At the LAK on r2SCAN geometries level, an H atom (neighbours Zn at 1.69 Å (which has 4 O), In at 1.91 Å (4 O); nearest O at 2.51 and 2.69 Å) at an O vacancy holding one H (charge -1; as H on metal; the missing O was bonded to 1 In, 1 Ga and 1 Zn; nearest metals In at 1.8 Å, Zn at 2.1 Å, Ga at 2.3 Å, In at 3.2 Å and In at 3.3 Å) in amorphous In-Ga-Zn oxide (In:Ga:Zn = 2:3:1) (remark: such values missed their lab check, which had only other elements; a learned potential made the glass; it may ionize in a larger cell; metals trap two of the electrons, and in HSE06 such forms are almost never as stable as charge +1; includes a lasting rearrangement of the glass) shows a ²H quadrupole coupling C_Q (eQV_zz/h) of 0.061 MHz and a quadrupolar asymmetry of 0.27.